DFT results

formula	system	theory	P–N bond length at the defect [angstrom]	net μ_spin [Bohr magnetons]
α-quartz germanium oxide	complex of P substituting for Ge and N substituting for O (P_Ge–N_O), C1 geometry, q = 0	r2SCAN	1.542	0